DFT results

formula; symmetry; case; functional; result
Ir3Nb2Zr3; P6_3/mcm; -; DFT-r2SCAN; volume 18.4 Å³ per atom
K5Ge2Se5; P-1; -; r2SCAN+rVV10; energy of formation -1.07 eV per atom
Cs2Cl; P-3m1; -; DFT-PBEsol; "phonon-limited resistivity at 300 K along the best direction 11.95 μΩ cm; ratio of the highest to the lowest resistivity by direction 29.66; phonon-limited resistivity at 77 K by Ziman's formula 4.05 μΩ cm; rise of the phonon-limited resistivity with temperature at 300 K 0.339 % per K; Drude lifetime of the electrons at 300 K 68.2 fs; plasma energy in PBEsol 2.02 eV"
Ru3LaB2; P6/mmm; -; DFT-r2SCAN; energy of formation -0.44 eV per atom
InPd; P2_13; -; r2SCAN+rVV10; "density 10.43 g/cm³; energy above competing phases -8 meV/atom; cohesive energy 4.13 eV/atom; states at Fermi level 0.32 per eV per atom"
Zr3B2N2; P-6m2; (20-21) surface; DFT-r2SCAN; surface energy 2.52 J/m²
MoMgSeO6; P2_12_12; -; r2SCAN+rVV10; net moment 0.00 μB per atom
BiNa3Se3; P2_13; -; DFT-r2SCAN; "density 4.73 g/cm³; energy above competing phases 26 meV/atom; cohesive energy 2.88 eV/atom"